DFT results

## C22H18Cl2N2Pd in P-1, #2
r2SCAN+rVV10 results
principal component of the electric field gradient at the nitrogen site: -3.97 ×10²¹ V/m²
nitrogen electric field gradient (EFG) asymmetry parameter: 0.22
magnitude of C_Q(N): 1.96 MHz
maximum nitrogen nuclear quadrupole resonance (NQR) frequency: 1.58 MHz
principal component of the electric field gradient at the chlorine site: 18.8 ×10²¹ V/m²
chlorine electric field gradient (EFG) asymmetry parameter: 0.11

## ScNbAl2 in P4/mmm, #123
r²SCAN results
principal component of the electric field gradient at the scandium site: 2.65 ×10²¹ V/m²
scandium electric field gradient (EFG) asymmetry parameter: 0.00
magnitude of C_Q(Sc): 14.1 MHz
maximum scandium nuclear quadrupole resonance (NQR) frequency: 3.02 MHz
principal component of the electric field gradient at the niobium site: 4.55 ×10²¹ V/m²
niobium electric field gradient (EFG) asymmetry parameter: 0.00

## Hf2Pd8P in Immm, #71
r²SCAN results
principal component of the electric field gradient at the hafnium site: -14.3 ×10²¹ V/m²
hafnium electric field gradient (EFG) asymmetry parameter: 0.45
magnitude of C_Q(Hf): 1167 MHz
maximum hafnium nuclear quadrupole resonance (NQR) frequency: 245 MHz
principal component of the electric field gradient at the phosphorus site: 5.38 ×10²¹ V/m²
phosphorus electric field gradient (EFG) asymmetry parameter: 0.51

## Sr2ErCu2GaO7 in Ima2, #46
r2SCAN+U results
principal component of the electric field gradient at the strontium site: -3.47 ×10²¹ V/m²
strontium electric field gradient (EFG) asymmetry parameter: 0.43
magnitude of C_Q(Sr): 25.6 MHz
maximum strontium nuclear quadrupole resonance (NQR) frequency: 4.20 MHz
principal component of the electric field gradient at the copper site: -9.24 ×10²¹ V/m²
copper electric field gradient (EFG) asymmetry parameter: 0.05

## Pd6Au3Al in P2_1/m, #11
r²SCAN results
principal component of the electric field gradient at the aluminum site: 0.64 ×10²¹ V/m²
aluminum electric field gradient (EFG) asymmetry parameter: 0.61
magnitude of C_Q(Al): 2.27 MHz
maximum aluminum nuclear quadrupole resonance (NQR) frequency: 0.642 MHz

## Y3Zn4Sn2 in C2/m, #12
r²SCAN results
principal component of the electric field gradient at the tin site: -5.85 ×10²¹ V/m²
tin electric field gradient (EFG) asymmetry parameter: 0.68

## Ca2Ir5InB2 in P4/mbm, #127
r²SCAN results
principal component of the electric field gradient at the calcium site: 4.27 ×10²¹ V/m²
calcium electric field gradient (EFG) asymmetry parameter: 0.26
magnitude of C_Q(Ca): 4.21 MHz
maximum calcium nuclear quadrupole resonance (NQR) frequency: 0.896 MHz
principal component of the electric field gradient at the indium site: 8.59 ×10²¹ V/m²
indium electric field gradient (EFG) asymmetry parameter: 0.00

## Y8CoSn2 in C2/m, #12
r²SCAN results
principal component of the electric field gradient at the cobalt site: 6.05 ×10²¹ V/m²
cobalt electric field gradient (EFG) asymmetry parameter: 0.03
magnitude of C_Q(Co): 61.5 MHz
maximum cobalt nuclear quadrupole resonance (NQR) frequency: 13.2 MHz
principal component of the electric field gradient at the tin site: 11.1 ×10²¹ V/m²
tin electric field gradient (EFG) asymmetry parameter: 0.77

## ordered Sr0.5Ca0.5O in I4_1/amd, #141
r²SCAN results
principal component of the electric field gradient at the strontium site: 3.82 ×10²¹ V/m²
strontium electric field gradient (EFG) asymmetry parameter: 0.00
magnitude of C_Q(Sr): 28.2 MHz
maximum strontium nuclear quadrupole resonance (NQR) frequency: 4.70 MHz
principal component of the electric field gradient at the calcium site: -2.56 ×10²¹ V/m²
calcium electric field gradient (EFG) asymmetry parameter: 0.00

## Cs2PdPt2S4 in Fmmm
r2SCAN+rVV10 results
principal component of the electric field gradient at the cesium site: -7.18 ×10²¹ V/m²
cesium electric field gradient (EFG) asymmetry parameter: 0.35
magnitude of C_Q(Cs): 0.595 MHz
maximum cesium nuclear quadrupole resonance (NQR) frequency: 0.126 MHz
principal component of the electric field gradient at the sulfur site: -3.18 ×10²¹ V/m²
sulfur electric field gradient (EFG) asymmetry parameter: 0.80

## La2Mg3Zn in R-3m
r²SCAN results
principal component of the electric field gradient at the lanthanum site: -4.04 ×10²¹ V/m²
lanthanum electric field gradient (EFG) asymmetry parameter: 0.00
magnitude of C_Q(La): 20.1 MHz
maximum lanthanum nuclear quadrupole resonance (NQR) frequency: 4.31 MHz
principal component of the electric field gradient at the magnesium site: 0.81 ×10²¹ V/m²
magnesium electric field gradient (EFG) asymmetry parameter: 0.19

## Ca(AsF3)(AsF6)2 in P2_12_12_1, #19
r²SCAN results
principal component of the electric field gradient at the calcium site: 0.72 ×10²¹ V/m²
calcium electric field gradient (EFG) asymmetry parameter: 0.43
magnitude of C_Q(Ca): 0.710 MHz
maximum calcium nuclear quadrupole resonance (NQR) frequency: 0.149 MHz

## K2CrF6 in P63mc
r2SCAN+U results
principal component of the electric field gradient at the chromium site: 11.2 ×10²¹ V/m²
chromium electric field gradient (EFG) asymmetry parameter: 0.00
magnitude of C_Q(Cr): 40.7 MHz
maximum chromium nuclear quadrupole resonance (NQR) frequency: 20.4 MHz

## La2PtZn in P2_1/m, #11
r²SCAN results
principal component of the electric field gradient at the zinc site: 5.57 ×10²¹ V/m²
zinc electric field gradient (EFG) asymmetry parameter: 0.22
magnitude of C_Q(Zn): 16.4 MHz
maximum zinc nuclear quadrupole resonance (NQR) frequency: 4.88 MHz

## Pb2Br3F in C2/m, #12
r2SCAN+rVV10 results
principal component of the electric field gradient at the fluorine site: -0.64 ×10²¹ V/m²
fluorine electric field gradient (EFG) asymmetry parameter: 0.76

## TiFe2Ni in P4/mmm
r²SCAN results
principal component of the electric field gradient at the titanium site: -0.70 ×10²¹ V/m²
titanium electric field gradient (EFG) asymmetry parameter: 0.00
magnitude of C_Q(Ti): 4.19 MHz
maximum titanium nuclear quadrupole resonance (NQR) frequency: 0.899 MHz
principal component of the electric field gradient at the iron site: -3.00 ×10²¹ V/m²
iron electric field gradient (EFG) asymmetry parameter: 0.49

## Sr2ScReO6 in P2_1/c, #14
r²SCAN results
principal component of the electric field gradient at the strontium site: -2.49 ×10²¹ V/m²
strontium electric field gradient (EFG) asymmetry parameter: 0.58
magnitude of C_Q(Sr): 18.4 MHz
maximum strontium nuclear quadrupole resonance (NQR) frequency: 2.98 MHz
principal component of the electric field gradient at the scandium site: -1.79 ×10²¹ V/m²
scandium electric field gradient (EFG) asymmetry parameter: 0.38

## La8Mg2Ag in C2/m, #12
r²SCAN results
principal component of the electric field gradient at the magnesium site: 0.15 ×10²¹ V/m²
magnesium electric field gradient (EFG) asymmetry parameter: 0.71
magnitude of C_Q(Mg): 0.702 MHz
maximum magnesium nuclear quadrupole resonance (NQR) frequency: 0.195 MHz
principal component of the electric field gradient at the silver site: -1.78 ×10²¹ V/m²
silver electric field gradient (EFG) asymmetry parameter: 0.71

## RbIn3Cr2O8(OH)6 in R-3m, #166
r²SCAN results
principal component of the electric field gradient at the rubidium site: -2.60 ×10²¹ V/m²
rubidium electric field gradient (EFG) asymmetry parameter: 0.00
magnitude of C_Q(Rb): 8.41 MHz
maximum rubidium nuclear quadrupole resonance (NQR) frequency: 4.20 MHz
principal component of the electric field gradient at the indium site: 9.17 ×10²¹ V/m²
indium electric field gradient (EFG) asymmetry parameter: 0.32

## Cs3IF2 in Immm, #71
r2SCAN+rVV10 results
principal component of the electric field gradient at the iodine site: 1.18 ×10²¹ V/m²
iodine electric field gradient (EFG) asymmetry parameter: 0.65
magnitude of C_Q(I): 19.6 MHz
maximum iodine nuclear quadrupole resonance (NQR) frequency: 5.50 MHz
principal component of the electric field gradient at the fluorine site: -0.29 ×10²¹ V/m²
fluorine electric field gradient (EFG) asymmetry parameter: 0.57

## Sr2PbV2O8 in R3m, #160
r²SCAN results
principal component of the electric field gradient at the lead site: -20.4 ×10²¹ V/m²
lead electric field gradient (EFG) asymmetry parameter: 0.00

## VCrB3 in Cmcm, #63
r²SCAN results
principal component of the electric field gradient at the vanadium site: 1.19 ×10²¹ V/m²
vanadium electric field gradient (EFG) asymmetry parameter: 0.18
magnitude of C_Q(V): 1.50 MHz
maximum vanadium nuclear quadrupole resonance (NQR) frequency: 0.320 MHz
principal component of the electric field gradient at the chromium site: 0.88 ×10²¹ V/m²
chromium electric field gradient (EFG) asymmetry parameter: 0.50

## USbTe in P4/nmm
r2SCAN+rVV10 results
principal component of the electric field gradient at the antimony site: -39.8 ×10²¹ V/m²
antimony electric field gradient (EFG) asymmetry parameter: 0.00
magnitude of C_Q(Sb): 522 MHz
maximum antimony nuclear quadrupole resonance (NQR) frequency: 157 MHz
principal component of the electric field gradient at the tellurium site: -4.36 ×10²¹ V/m²
tellurium electric field gradient (EFG) asymmetry parameter: 0.00

## CsUTe2Cl in P21/m
r2SCAN+rVV10 results
principal component of the electric field gradient at the cesium site: -6.08 ×10²¹ V/m²
cesium electric field gradient (EFG) asymmetry parameter: 0.04
magnitude of C_Q(Cs): 0.504 MHz
maximum cesium nuclear quadrupole resonance (NQR) frequency: 0.108 MHz
principal component of the electric field gradient at the chlorine site: 3.06 ×10²¹ V/m²
chlorine electric field gradient (EFG) asymmetry parameter: 0.81